First-principles data

According to r2SCAN meta-GGA, Mg1 Rh1 Zr2 [P4mm] (at a pressure of 3 GPa) has a density of states within about 0.2 eV of the Fermi level of 0.449 states/eV per atom and a mean Fermi velocity of 4.299 10⁵ m/s.